Relaxed structures from a DFT study of OH adsorbed on Si-terminated HfSi(210) (axes b < c < a)

They can include metastable forms and reference structures, such as a clean host or a free molecule. Learned potentials proposed many of the starting structures, and made any amorphous part.

A slab (HHf24OSi24), relaxed in rev-vdW-DF2 with the first 20 atoms held:
50
Lattice="11.48 0 0 -4.7718 9.3161 0 0 0 22.5" pbc="T T F"
Si 0.788 1.233 6
Si 4.815 4.577 6
Si -1.598 5.891 6
Si 2.429 9.235 6
Hf 9.566 1.217 6.156
Hf 3.223 2.393 6.156
Hf 7.18 5.875 6.156
Hf 0.837 7.051 6.156
Hf 6.514 2.595 6.669
Hf 0.172 3.771 6.669
Hf 4.129 7.253 6.669
Hf -2.214 8.428 6.669
Si 4.923 0.411 6.825
Si 8.95 3.754 6.825
Si 2.537 5.069 6.825
Si 6.564 8.412 6.825
Si 2.329 3.303 8.543
Si 7.395 4.618 8.543
Si -0.057 7.961 8.543
Si 5.009 9.276 8.543
Hf 2.303 9.272 8.736
Hf 0.744 1.11 8.754
Hf 4.693 4.605 8.768
Hf -1.647 5.771 8.759
Hf 4.033 1.339 9.231
Hf 9.182 2.482 9.242
Hf 1.646 6.006 9.236
Si 0.079 3.765 9.344
Hf 6.795 7.141 9.255
Si -2.309 8.416 9.346
Si 6.468 2.516 9.434
Si 4.075 7.186 9.357
Hf 2.249 3.352 11.173
Hf 7.38 4.541 11.194
Hf -0.153 8.004 11.174
Hf 5.013 9.195 11.187
Si -0.135 2.093 11.342
Si 2.567 7.983 11.3
Si 4.963 3.327 11.372
Si -2.53 6.741 11.365
Hf 1.58 0.09 11.613
Hf -0.783 4.76 11.619
Hf 4.363 5.906 11.626
Si 3.931 1.22 12.019
Hf 6.728 1.207 12.007
Si 9.086 2.576 12.024
Si 1.614 5.876 12.056
Si 6.659 7.2 12.071
O 6.751 1.033 13.923
H 6.33 0.772 14.75

A slab (HHf24OSi24), relaxed in rev-vdW-DF2 with the first 20 atoms held:
50
Lattice="11.48 0 0 -4.7718 9.3161 0 0 0 22.5" pbc="T T F"
Si 0.788 1.233 6
Si 4.815 4.577 6
Si -1.598 5.891 6
Si 2.429 9.235 6
Hf 9.566 1.217 6.156
Hf 3.223 2.393 6.156
Hf 7.18 5.875 6.156
Hf 0.837 7.051 6.156
Hf 6.514 2.595 6.669
Hf 0.172 3.771 6.669
Hf 4.129 7.253 6.669
Hf -2.214 8.428 6.669
Si 4.923 0.411 6.825
Si 8.95 3.754 6.825
Si 2.537 5.069 6.825
Si 6.564 8.412 6.825
Si 2.329 3.303 8.543
Si 7.395 4.618 8.543
Si -0.057 7.961 8.543
Si 5.009 9.276 8.543
Hf 4.689 4.614 8.736
Hf 0.739 1.113 8.759
Hf -1.642 5.768 8.754
Hf 2.307 9.263 8.768
Hf 4.032 1.348 9.236
Hf 1.647 5.997 9.231
Hf 6.796 7.141 9.242
Hf 9.181 2.482 9.255
Si 0.076 3.758 9.346
Si -2.307 8.423 9.344
Si 6.461 2.528 9.357
Si 4.082 7.173 9.434
Hf 2.233 3.346 11.174
Hf 7.399 4.537 11.187
Hf -0.137 8.01 11.173
Hf 4.995 9.199 11.194
Si 4.953 3.325 11.3
Si -2.521 6.751 11.342
Si -0.144 2.082 11.366
Si 2.577 7.984 11.372
Hf 1.603 0.101 11.619
Hf 6.749 1.248 11.626
Hf -0.806 4.747 11.613
Si 1.545 5.878 12.018
Hf 4.342 5.865 12.007
Si 6.7 7.233 12.024
Si 4 1.218 12.056
Si 9.045 2.542 12.07
O 4.36 5.695 13.922
H 3.945 5.444 14.756

A slab (HHf24OSi24), relaxed in rev-vdW-DF2 with the first 20 atoms held:
50
Lattice="11.48 0 0 -4.7718 9.3161 0 0 0 22.5" pbc="T T F"
Si 0.788 1.233 6
Si 4.815 4.577 6
Si -1.598 5.891 6
Si 2.429 9.235 6
Hf 9.566 1.217 6.156
Hf 3.223 2.393 6.156
Hf 7.18 5.875 6.156
Hf 0.837 7.051 6.156
Hf 6.514 2.595 6.669
Hf 0.172 3.771 6.669
Hf 4.129 7.253 6.669
Hf -2.214 8.428 6.669
Si 4.923 0.411 6.825
Si 8.95 3.754 6.825
Si 2.537 5.069 6.825
Si 6.564 8.412 6.825
Si 2.329 3.303 8.543
Si 7.395 4.618 8.543
Si -0.057 7.961 8.543
Si 5.009 9.276 8.543
Hf 2.3 9.266 8.745
Hf 0.729 1.116 8.752
Hf 4.688 4.611 8.756
Hf -1.65 5.757 8.765
Hf 4.048 1.349 9.25
Hf 9.195 2.485 9.237
Hf 1.637 5.994 9.248
Hf 6.781 7.148 9.224
Si 4.06 7.172 9.348
Si -2.314 8.454 9.313
Si 6.473 2.527 9.358
Si 0.086 3.77 9.391
Si -2.552 6.876 11.121
Hf 2.27 3.344 11.197
Hf -0.123 8.017 11.174
Hf 5.013 9.15 11.16
Hf 7.469 4.509 11.324
Si 2.582 7.963 11.344
Si -0.117 2.09 11.351
Si 4.99 3.331 11.371
Hf 1.601 0.11 11.619
Hf 6.742 1.216 11.603
Hf 4.364 5.899 11.618
Hf -0.88 4.752 11.734
Si 9.081 2.331 11.982
Si 4.004 1.199 12.065
Si 1.586 5.836 12.07
Si 6.677 7.217 12.054
O 8.9 4.935 13.054
H -2.749 5.794 13.492
